First-principles data

According to DFT (r2SCAN), the La6ZnIn (100) surface (I4/mmm) (7.9 Å thick film) has a mean distance to the nearest neighbour of 3.294 Å, a distance between the film's outermost nuclei of 5.719 Å and a shortest distance between two atoms of 3.182 Å.

According to r²SCAN-L, Ag substituting for Pt in RuPtNi2Al4 (P4/mmm) (1 in 4) (remark: doubtful: it includes the strain energy of another functional's geometry) has a substitution energy of 2.38 eV.

According to rev-vdW-DF2, the Se_S defect (next to 1 Mo and 2 Re) in NbMo2ReS8 (Pmm2) (1/16 substitution) (remark: doubtful: the cells may differ in a second way, such as a distortion that only some of them made, so their differences needn't come from the stated change) has a density of states within about 0.4 eV of the Fermi level of 0.364 states/eV per atom.

According to HSEsol, Zn8BS9 (Cm) (pair in the close arrangement) has a theoretical widest gap near the Fermi level of 2.760 eV and a theoretical gap between filled and empty levels of 0.111 eV.

According to hybrid DFT (HSE06), the Ta4Pt (100) surface (I4/m) (10.6 Å thick film) has a theoretical band gap of 0.00 eV.

According to PET-MAD-S 1.6 (machine-learned potential), the Zr2Ti2BiSb (100) surface (I4mm) (7.9 Å thick film) has a surface energy of 1.58 J/m².

At the mBEEF level, the MgPb4S4Se (100) surface (Imm2) (8.1 Å thick film) shows a theoretical band gap of 1.72 eV.

According to rev-vdW-DF2, the Y_La defect (next to 4 Ag, 6 La and 4 Mg) in Mg2La3Ag (C2/m) (1/12 substitution) has a density of states within about 0.4 eV of the Fermi level of 1.024 states/eV per atom.

At the DFT-PBEsol level, a neutral Ge interstitial in Ge10SiC (Cm) (36-atom cell, from the pure elements) shows a formation energy of 0.62 eV.

According to r²SCAN+rVV10, Rh2PtCuAl8 (C222) has a density of states within about 0.4 eV of the Fermi level of 0.372 states/eV per atom.

According to r²SCAN+SOC, the SrPt3Si2 (10-10) surface (P6_3/mmc) (10.9 Å thick film) has a work function of 4.27 eV.

According to r²SCAN+SOC, the (11-20) surface of CaMgAu4In2 (R-3m) (11.9 Å film) has a density of states within about 0.2 eV of the Fermi level of 0.319 states/eV per atom.